Simulation summary

wet-etch step in which aqueous F⁻ together with NH4⁺ breaks the Si-N bond of Si(CH3)3-NHSiH3 (cluster model for SiCN), with 3 extra water molecules treated explicitly, 1 mol L⁻¹ preassembled etchant, via an associative pathway
functional: ωB97M-V/SMD//B3LYP-D4
remark: this method missed its lab check; the change with temperature is unreliable; ωB97M-V's Si-N barriers are far below those from measured etch rates
Δ‡G at 80 °C (greatest increase from the reactants or any preceding local minimum): 79.4 kJ/mol
base-10 logarithm of the per-bond Eyring rate in s⁻¹ at 80 °C and a pre-associated etchant concentration of 1 mol L⁻¹: 1.1

gaseous SnH3Cl, name: chlorotrihydridotin
functional: G0W0@ωB97X-D3(BJ)//ωB97X-D3(BJ)
remark: not checked against measurements
binding energy of occupied level 2, counted from the highest, with levels of like energy grouped: 12.8 eV
binding energy of occupied level 3, counted from the highest, with levels of like energy grouped: 12.9 eV
binding energy of occupied level 4, counted from the highest, with levels of like energy grouped: 17.7 eV
binding energy of occupied level 5, counted from the highest, with levels of like energy grouped: 24.6 eV

free-standing ZrO2 slab (parent phase: monoclinic P21/c, orientation: (101), cation layers: 8), H2O coverage of 2 per 42 Å² on each side
functional: r2SCAN on r2SCAN+rVV10 geometries
remark: not checked against measurements
ΔE vs. bulk m-phase (P21/c) and free H2O at 0 K: 98.1 meV per cation

a-In-Zn-O (cation ratio In:Zn = 1:5), Zn atom (bonded to 4 O; 2.22 Å from the defect) at interstitial H (charge +1; as a hydroxyl; nearest metals Zn at 2.2 Å, Zn at 2.4 Å, Zn at 2.5 Å, Zn at 2.6 Å and Zn at 3.0 Å)
functional: LAK on r2SCAN geometries
remark: such values missed their lab check; a learned potential made the glass; includes a lasting rearrangement of the glass
C_Q (e²qQ/h) of ⁶⁷Zn: -22.0 MHz